Calculated properties

| Compound | Symmetry | Method | Remark | ΔH_f [eV per atom] | expt. |
|---|---|---|---|---|---|
| intermetallic Ti₆Ir₇Al₁₆ | Fm3̄m, cubic | DFT (PBEsol) | - | -0.76 | - |
| Na2MoF6 | P-31m | r2SCAN meta-GGA | - | -2.90 | - |
| AgCl (silver chloride) | P4₂/mnm, tetragonal | PBEsol+D3(BJ) | doubtful: it includes the strain energy of another functional's geometry | -0.32 | AgCl (Fm-3m): formation enthalpy -127.1 kJ/mol (298 K) |
| ordered Sc₀.₂₅In₀.₂₅Al₀.₅N | R3̄m, rhombohedral | HSE06 hybrid DFT | doubtful: it includes the strain energy of another functional's geometry | -1.04 | - |